DFT results

gaseous TiH2Cl2⁺, doublet, rearranged, cation of: dichlorodihydridotitanium; ωB97X-D3(BJ); Hirshfeld partial charge on titanium: 0.81 e; least positive Hirshfeld charge at a single H center: 0.10 e; maximum Hirshfeld atomic charge q_max(H): 0.11 e; Hirshfeld charge per Cl atom: -0.01 e; Hirshfeld spin on Ti: 0.98; Hirshfeld spin population on each H atom: 0.02
gaseous SbH2Et, name: ethyldihydridoantimony; ωB97X-D3(BJ); Hirshfeld partial charge on antimony: 0.20 e; charge from Hirshfeld population analysis on each terminal H bound to the central Sb: -0.06 e; q_Hirshfeld(Et): -0.08 e
α-tellurium dioxide (#92), Mo substitutional on Te (Mo_Te); DD-RSH-CAM (remark: less sure for a partly filled d or f shell; the host's gap may be too wide); trap level E_t − E_v (2+/0): 2.35 eV; trap depth E_c − E_t (2+/0): 2.58 eV; trap level E_t − E_v (0/-): 2.71 eV; trap depth E_c − E_t (0/-): 2.22 eV; trap level E_t − E_v (-/2-): 3.47 eV; trap depth E_c − E_t (-/2-): 1.46 eV
amorphous HfO2 surface with an OH density of 6.7 nm⁻², reaction HfCl4 → HfCl3* + Cl* at a full inhibitor layer of iodoethane (bound by EtI → C2H5* + I*; 1.7 per nm²), A = 1.19 nm² per cell; ωB97M-V//r2SCAN+rVV10 (remark: not checked against measurements; one patch of a glass that a learned potential made); E_TS relative to the separated reactants: -0.88 eV; ΔE‡ (from the adsorbed state): 1.02 eV; ΔE‡ shift of the TS level by the inhibitor (inhibited − uninhibited, best site on each): 1.67 eV; E(adsorbed products) − E(separated reactants): -1.42 eV